Computed values

ScAlRu2 in Fm-3m / RPA@r2SCAN / energy of mixing from ScRu and AlRu in the Pm-3m structure: 51.26 meV/atom